DFT results

At the r2SCAN level, tetragonal Ag4SnSb (P4/mmm) (+1.5% biaxial strain in (110), no Poisson relaxation) shows a lowest zone-center optical phonon frequency (negative if imaginary) of 35.62 cm⁻¹.
According to SevenNet-l3i5 (machine-learned potential), rhombohedral NiZn5 (R32) has a lowest zone-center optical phonon frequency (negative if imaginary) of 86.67 cm⁻¹.
At the PBEsol level, rhombohedral CsInS2 (R-3m) shows a lowest zone-center optical phonon frequency (negative if imaginary) of 56.20 cm⁻¹, an average high-frequency dielectric constant of 6.047 and a directionally averaged long-wavelength refractive index of 2.459.
According to HSE06, tetragonal Y3Zn2Si (P4/mmm) (using the Y3Zn2Ga cell parameters) has a lowest zone-center optical phonon frequency (negative if imaginary) of 63.42 cm⁻¹.
At the r2SCAN level, monoclinic Pb5SnTe6 (C2/m) (+1.5% biaxial strain parallel to (100)) shows a lowest zone-center optical phonon frequency (negative if imaginary) of -36.28 cm⁻¹.
According to PBEsol, orthorhombic Ru2Cu2Zn3Cd (Fmmm) (-1% biaxial strain parallel to (001)) has a lowest zone-center optical phonon frequency (negative if imaginary) of 61.80 cm⁻¹.
At the r²SCAN+D3(BJ) level, MgSc2SiN4 (I-42m) shows a lowest zone-center optical phonon frequency (negative if imaginary) of 256.4 cm⁻¹, an average high-frequency dielectric constant of 5.357, a directionally averaged long-wavelength refractive index of 2.315 and a double refraction (ne − no) of 0.033.
According to MACE-MPA-0 (machine-learned potential), HfSn2C3 (P3m1) has a lowest zone-center optical phonon frequency (negative if imaginary) of 55.57 cm⁻¹.
At the HSE06 level, cubic ZrCoAs (F-43m) (-2.4% biaxial strain parallel to (001)) shows a lowest zone-center optical phonon frequency (negative if imaginary) of 215.7 cm⁻¹.
At the PET-OMat-S (machine-learned potential) level, orthorhombic Hf2CuGa (Amm2) shows a lowest zone-center optical phonon frequency (negative if imaginary) of 98.32 cm⁻¹.
According to PBEsol, zinc-blende BeSe (F-43m) (-2.4% biaxial strain in the (111) plane) has a lowest zone-center optical phonon frequency (negative if imaginary) of 527.2 cm⁻¹.
According to PBEsol, rhombohedral BaCaS2 (R-3m) (+1.6% biaxial strain in (0001), no Poisson relaxation) has a lowest zone-center optical phonon frequency (negative if imaginary) of 101.9 cm⁻¹.
According to PBEsol, tetragonal ZnCdGe2As4 (I-4) has a lowest zone-center optical phonon frequency (negative if imaginary) of 52.07 cm⁻¹, a direction-averaged lattice contribution to the thermal conductivity at 300 K of 9.001 W m⁻¹ K⁻¹, a κL (⊥ c, 300 K) of 9.185 W m⁻¹ K⁻¹, a c-axis component of the lattice thermal conductivity tensor at 300 K of 8.633 W m⁻¹ K⁻¹ and an orientation-averaged phonon thermal conductivity at 300 K for isotopically pure material of 9.148 W m⁻¹ K⁻¹.
According to PET-MAD-S 1.6 (machine-learned potential), A15 Cr3Pt (Pm-3n) (pressurized to 3 GPa) has a lowest zone-center optical phonon frequency (negative if imaginary) of 36.11 cm⁻¹.
At the SevenNet-0 (machine-learned potential) level, cubic HfRuRhIn (F-43m) shows a lowest zone-center optical phonon frequency (negative if imaginary) of 77.21 cm⁻¹.
At the HSE06 level, rhombohedral YSc2AlN4 (R-3m) (-0.8% biaxial strain parallel to (10-10)) shows a lowest zone-center optical phonon frequency (negative if imaginary) of 139.8 cm⁻¹.
At the r2SCAN level, hexagonal GaAl2N3 (P6_3mc) (pressurized to 8 GPa) shows a lowest zone-center optical phonon frequency (negative if imaginary) of 84.11 cm⁻¹, a direction-averaged lattice contribution to the thermal conductivity at 300 K of 191.0 W m⁻¹ K⁻¹, a κL (⊥ c, 300 K) of 231.1 W m⁻¹ K⁻¹, a c-axis component of the lattice thermal conductivity tensor at 300 K of 110.8 W m⁻¹ K⁻¹ and an orientation-averaged phonon thermal conductivity at 300 K for isotopically pure material of 202.1 W m⁻¹ K⁻¹.
According to vdW-DF2, tetragonal KHSe (I4mm) has a lowest zone-center optical phonon frequency (negative if imaginary) of -124.2 cm⁻¹.
At the vdW-DF3-opt1 level, CaIrRuSn2 (I-4m2) shows a lowest zone-center optical phonon frequency (negative if imaginary) of 63.06 cm⁻¹.
According to r2SCAN, Ba3Pd3Zn3CdSi2 (Cm) has a lowest zone-center optical phonon frequency (negative if imaginary) of 41.32 cm⁻¹.
At the r2SCAN level, hexagonal NbCoAg (P6_3/mmc) shows a lowest zone-center optical phonon frequency (negative if imaginary) of -284.5 cm⁻¹.
According to HISS, tetragonal LiZn2GaSe4 (I-42m) has a lowest zone-center optical phonon frequency (negative if imaginary) of 79.55 cm⁻¹.
At the r2SCAN level, MgCd4S5 (R3m) (-3.6% biaxial strain in the (11-20) plane) shows a lowest zone-center optical phonon frequency (negative if imaginary) of 27.94 cm⁻¹.
At the PBEsol+U level, SrTiF6 (R-3m) shows a lowest zone-center optical phonon frequency (negative if imaginary) of -36.96 cm⁻¹, an average high-frequency dielectric constant of 2.616, a directionally averaged long-wavelength refractive index of 1.617 and a double refraction (ne − no) of 0.044.
According to PBEsol, cubic MgLu3O (Pm-3m) has a lowest zone-center optical phonon frequency (negative if imaginary) of 98.35 cm⁻¹.
According to LDA, BSeCl (Amm2) (+2% uniaxial strain along [010], other dimensions held) has a lowest zone-center optical phonon frequency (negative if imaginary) of 55.67 cm⁻¹.
At the MACE-MPA-0 (machine-learned potential) level, orthorhombic SrPbSn2O6 (Imm2) shows a lowest zone-center optical phonon frequency (negative if imaginary) of 48.11 cm⁻¹.
At the PET-OMAD-S (machine-learned potential) level, trigonal SrBiAsO6 (P312) (+2.4% biaxial strain in (0001), no Poisson relaxation) shows a lowest zone-center optical phonon frequency (negative if imaginary) of 109.5 cm⁻¹.
According to r2SCAN, monoclinic Cs2MoO2S2 (C2/c) (-2.4% biaxial strain parallel to (001)) has a lowest zone-center optical phonon frequency (negative if imaginary) of 26.28 cm⁻¹, an average high-frequency dielectric constant of 3.288 and a directionally averaged long-wavelength refractive index of 1.813.
According to r2SCAN, 15R-silicon carbide (R3m) (+1.6% biaxial strain in (11-20), no Poisson relaxation) has a lowest zone-center optical phonon frequency (negative if imaginary) of 168.5 cm⁻¹.
At the MACE-MPA-0 (machine-learned potential) level, tetragonal PdCuAsO (P4/nmm) shows a lowest zone-center optical phonon frequency (negative if imaginary) of 29.46 cm⁻¹.
At the HSE06+D3 level, monoclinic SrOBr (C2/m) (pressurized to 3 GPa) shows a lowest zone-center optical phonon frequency (negative if imaginary) of 72.09 cm⁻¹.